{"compound": "RhHg2", "space_group": "P4/mmm", "method": "WC", "density of states within about 0.4 eV of the Fermi energy [states/eV per atom]": 0.403}
{"compound": "ScZrRuGa", "space_group": "P4mm", "system": "Cd substituting for Sc, 1 in 8", "method": "r2SCAN+SOC", "density of states within about 0.4 eV of the Fermi energy [states/eV per atom]": 0.344}
{"compound": "indium tin selenide InSnSe3", "space_group": "No. 2", "system": "neutral selenium vacancy defect (next to 2 In and 1 Sn), cell size N_atoms = 30", "method": "r²SCAN", "remark": "doubtful: the average over energy may be far from the value at the Fermi level itself, and can even change the other way", "density of states within about 0.4 eV of the Fermi energy [states/eV per atom]": 0.156}
{"compound": "MoAl4 intermetallic", "space_group": "No. 8", "method": "HSE06", "density of states within about 0.4 eV of the Fermi energy [states/eV per atom]": 0.272}
{"compound": "Nb2Ru3Ni3Al4 intermetallic", "space_group": "No. 1", "system": "neutral nickel-on-ruthenium antisite (site 2 of 3), cell size N_atoms = 36", "method": "HSE06", "density of states within about 0.4 eV of the Fermi energy [states/eV per atom]": 0.365}
{"compound": "calcium yttrium telluride CaY2Te3", "space_group": "No. 164", "system": "selenium incorporated on the tellurium sublattice (next to 3 Ca and 3 Y), 1 out of 27", "method": "r2SCAN+SOC", "density of states within about 0.4 eV of the Fermi energy [states/eV per atom]": 0.384}
{"compound": "Zr3Pt intermetallic", "space_group": "No. 223", "method": "r2SCAN-L", "density of states within about 0.4 eV of the Fermi energy [states/eV per atom]": 1.106}
{"compound": "Nb3V2N5", "space_group": "P-6m2", "system": "neutral Nb vacancy (site 1 of 2), 40-atom cell", "method": "PBEsol", "density of states within about 0.4 eV of the Fermi energy [states/eV per atom]": 0.281}
{"compound": "Pd2Ag5 intermetallic", "space_group": "No. 12", "system": "neutral palladium-on-silver antisite (site 1 of 3), cell size N_atoms = 28", "method": "MS1", "density of states within about 0.4 eV of the Fermi energy [states/eV per atom]": 0.299}
{"compound": "C1 Si5 Sn2", "space_group": "No. 6", "system": "neutral silicon-on-carbon antisite, cell size N_atoms = 32", "method": "MVS", "density of states within about 0.4 eV of the Fermi energy [states/eV per atom]": 0.154}
{"compound": "Sr4Pt3Ga intermetallic", "space_group": "No. 25", "method": "r²SCAN", "density of states within about 0.4 eV of the Fermi energy [states/eV per atom]": 0.393}
{"compound": "C8 Si5 W3", "space_group": "No. 6", "system": "neutral carbon vacancy defect (site 8 of 8), cell size N_atoms = 64", "method": "PBEsol", "density of states within about 0.4 eV of the Fermi energy [states/eV per atom]": 0.372}